Simulation summary

Crystal, Space group, Method, Result
Ta2Fe2Ir3Rh, Fmmm, r2SCAN meta-GGA, density 16.61 g/cm³; mean distance to the nearest neighbour 2.704 Å; lattice constant a 7.398 Å; lattice constant b 7.891 Å; lattice constant c 7.896 Å; mean distance from the Fe site to its 12 nearest neighbours 2.733 Å
rhombohedral Hf3O, #167, r2SCAN meta-GGA, density 13.36 g/cm³; mean distance to the nearest neighbour 2.242 Å; lattice constant a 5.573 Å; mean distance from the Hf site to its 2 nearest neighbours 2.242 Å
rhombohedral CsRb2LaI6, #146, r2SCAN meta-GGA, density 3.530 g/cm³; mean distance to the nearest neighbour 3.346 Å; lattice constant a 9.136 Å; lattice constant c 23.51 Å; mean distance from the La site to its 6 nearest neighbours 3.193 Å
orthorhombic Hf3VSi2, #65, r2SCAN meta-GGA, density 10.36 g/cm³; mean distance to the nearest neighbour 2.766 Å; mean distance from V to its 12 nearest neighbours 2.874 Å
tetragonal ScBiSe, #139, GGA-PBEsol, density 7.597 g/cm³; mean distance to the nearest neighbour 2.745 Å; lattice constant a 4.143 Å; lattice constant c 16.95 Å; mean distance from the Bi site to its 4 nearest neighbours 2.930 Å
trigonal Ni2HfAs2, #164, r2SCAN meta-GGA, density 9.380 g/cm³; mean distance to the nearest neighbour 2.388 Å; lattice constant a 3.933 Å; lattice constant c 5.890 Å; mean distance from the Ni site to its 4 nearest neighbours 2.317 Å
cubic TaRhCu4, #216, r2SCAN meta-GGA, density 11.85 g/cm³; mean distance to the nearest neighbour 2.503 Å; lattice constant a 6.707 Å; mean distance from the Rh site to its 16 nearest neighbours 2.811 Å
triclinic K2I3Cl, #2, GGA-PBEsol, density 3.140 g/cm³; mean distance to the nearest neighbour 2.977 Å; lattice constant a 6.916 Å; lattice constant b 6.974 Å; lattice constant c 11.32 Å; mean distance from Cl to its nearest neighbour 2.588 Å
hexagonal BaZnOSe, #186, r2SCAN meta-GGA, density 5.369 g/cm³; mean distance to the nearest neighbour 2.217 Å; lattice constant a 4.164 Å; lattice constant c 12.26 Å; mean distance from the Se site to its 3 nearest neighbours 2.556 Å
Sc3Bi2S, Immm, r2SCAN meta-GGA, density 6.767 g/cm³; mean distance to the nearest neighbour 2.795 Å; lattice constant a 3.993 Å; lattice constant b 5.830 Å; lattice constant c 12.33 Å; mean distance from the Bi site to its 6 nearest neighbours 2.963 Å
tetragonal VWMo2Si8, #123, r2SCAN meta-GGA, density 6.838 g/cm³; mean distance to the nearest neighbour 2.564 Å; lattice constant a 3.183 Å; lattice constant c 15.61 Å; mean distance from the V site to its 10 nearest neighbours 2.566 Å
orthorhombic Mg2Zn3S5, #44, r2SCAN meta-GGA, density 3.238 g/cm³; mean distance to the nearest neighbour 2.356 Å; lattice constant a 3.882 Å; lattice constant b 19.50 Å; lattice constant c 5.487 Å; mean distance from the S site to its 4 nearest neighbours 2.382 Å
trigonal Cd3HgS3Te, #156, r2SCAN meta-GGA, density 5.679 g/cm³; mean distance to the nearest neighbour 2.587 Å; lattice constant a 4.286 Å; lattice constant c 14.00 Å; mean distance from the Hg site to its 4 nearest neighbours 2.591 Å
monoclinic ZrMoSe4, #12, r2SCAN+rVV10, density 5.887 g/cm³; mean distance to the nearest neighbour 2.608 Å; lattice constant a 13.71 Å; lattice constant b 3.725 Å; lattice constant c 6.226 Å; β of the conventional cell 116.8 °
Be2HgZn3O6, P3m1, r2SCAN meta-GGA, density 6.580 g/cm³; mean distance to the nearest neighbour 1.809 Å; lattice constant a 3.050 Å; lattice constant c 16.00 Å; mean distance from the Be site to its 4 nearest neighbours 1.767 Å
hexagonal IrPd, #187, r2SCAN meta-GGA, density 16.99 g/cm³; mean distance to the nearest neighbour 2.731 Å; lattice constant a 2.731 Å; lattice constant c 4.519 Å; mean distance from the Ir site to its 12 nearest neighbours 2.743 Å
monoclinic InGaV2O8, #12, r2SCAN meta-GGA, density 4.602 g/cm³; mean distance to the nearest neighbour 1.761 Å; lattice constant a 8.346 Å; lattice constant b 5.646 Å; lattice constant c 6.347 Å; β of the conventional cell 90.03 °
trigonal Ge4S5Te3, #156, r2SCAN+rVV10, density 5.098 g/cm³; mean distance to the nearest neighbour 2.566 Å; lattice constant a 3.505 Å; lattice constant c 25.52 Å; mean distance from the Ge site to its first shell of neighbours 2.538 Å
cubic ZrZn2Ga, #225, r2SCAN meta-GGA, density 7.315 g/cm³; mean distance to the nearest neighbour 2.781 Å; lattice constant a 6.422 Å; mean distance from the Zn site to its 8 nearest neighbours 2.781 Å
HfIrCu, Cmcm, r2SCAN meta-GGA, density 14.96 g/cm³; mean distance to the nearest neighbour 2.615 Å; lattice constant a 4.193 Å; lattice constant b 9.087 Å; lattice constant c 5.058 Å; mean distance from the Hf site to its 15 nearest neighbours 3.027 Å
hexagonal TiZr3Nb2N6, #187, r2SCAN meta-GGA, density 7.355 g/cm³; mean distance to the nearest neighbour 2.214 Å; lattice constant a 3.064 Å; lattice constant c 16.42 Å; mean distance from the Ti site to its 6 nearest neighbours 2.170 Å
rhombohedral MgHg6Se5Te2, #160, r2SCAN meta-GGA, density 7.216 g/cm³; mean distance to the nearest neighbour 2.689 Å; lattice constant a 4.443 Å; lattice constant c 75.84 Å; mean distance from the Hg site to its 4 nearest neighbours 2.720 Å
orthorhombic MgZn3STe3, #25, r2SCAN meta-GGA, density 4.839 g/cm³; mean distance to the nearest neighbour 2.535 Å; lattice constant a 4.252 Å; lattice constant b 8.606 Å; lattice constant c 5.959 Å; mean distance from Te to its 4 nearest neighbours 2.681 Å
monoclinic GaAl2N2Sb, #8, r2SCAN meta-GGA, density 5.124 g/cm³; mean distance to the nearest neighbour 2.047 Å; lattice constant a 11.92 Å; lattice constant b 3.235 Å; lattice constant c 5.013 Å; β of the conventional cell 113.5 °